Task: estimate the optB88-vdW//r2SCAN+rVV10 result for the reaction O-H* + HfCp(NMe2)3 → O-Hf(C5H5)(NMe2)2* + HNMe2 (HfCp(NMe2)3 = (cyclopentadienyl)tris(dimethylamido)hafnium) at a full inhibitor layer of 3-hexyne (bound by hexyne + H* → C6H11*; 2.5 per nm²), less one molecule per cell, on amorphous HfO<sub>2</sub> surface with an OH density of 6.7 nm⁻² (1.19 nm² cell) (remark: not checked against measurements; a spectator ligand has slipped on or left its metal; one patch of a glass that a learned potential made).
Answer: reaction energy with the products still adsorbed, referenced to the separated reactants -1.29 eV

Task: estimate the optB88-vdW//rev-vdW-DF2 result for the reaction 2 NH2* → NH3* + NH* on N/Ti-terminated TiN(100) (remark: not checked against measurements).
Answer: ΔE<sub>r</sub> (each adsorbed species calculated separately) 0.43 eV

Q: What does optB88-vdW//rev-vdW-DF2 give for the reaction IrO(Cp)* → IrO* + (Cp)* on Ir(211) (remark: this method puts whole depositions too far uphill)?
A: The ΔE<sub>r</sub> (each adsorbed species calculated separately) is -1.01 eV.

Q: What does r2SCAN+rVV10//rev-vdW-DF2 give for the reaction of surface-bound C<sub>6</sub>H<sub>6</sub> with one oxygen adatom to yield an adsorbed CCHCHCHCHCH ring and adsorbed OH on the (111) face of molybdenum (remark: not checked against measurements)?
A: The ΔE<sub>r</sub> (each adsorbed species calculated separately) is 0.63 eV.

Task: estimate the rev-vdW-DF2//r2SCAN+rVV10 result for the reaction [C2H3O2]* + Hf(MeCp)2Me(OMe) → Me* + [C2H3O2]Hf(MeCp)2(OMe) (Hf(MeCp)2Me(OMe) = methoxo(methyl)bis(methylcyclopentadienyl)hafnium) at a full inhibitor layer of acetic acid (bound by AcOH + OH* → C2H3O2* + H2O; 3.4 per nm²), less one molecule per cell, on amorphous SiO<sub>2</sub> surface with an OH density of 4.1 nm⁻² (1.45 nm² cell) (remark: not checked against measurements; one patch of a glass that a learned potential made; the separated products may be too high; the slab has a lower form).
Answer: ΔE<sub>r</sub> for non-interacting reactants going to non-interacting products -0.72 eV

Task: estimate the r2SCAN+rVV10//rev-vdW-DF2 result for *CH<sub>3</sub>C(CH)O → *CH<sub>3</sub>C(C)O + *H over Cu(111) (remark: not checked against measurements).
Answer: ΔE<sub>r</sub> (each adsorbed species calculated separately) 0.80 eV

Task: estimate the r2SCAN+rVV10//rev-vdW-DF2 result for *CH<sub>3</sub>CH<sub>2</sub>OH → *CH<sub>3</sub>CHOH + *H over W(110) (remark: not checked against measurements).
Answer: ΔE<sub>r</sub> (each adsorbed species calculated separately) -0.70 eV

Q: What does r2SCAN+rVV10//rev-vdW-DF2 give for the reaction CHCCHCCHCHO* → CHCCHCCHCO* + H* on Ru(0001) (remark: not checked against measurements)?
A: The ΔE<sub>r</sub> (each adsorbed species calculated separately) is -0.47 eV.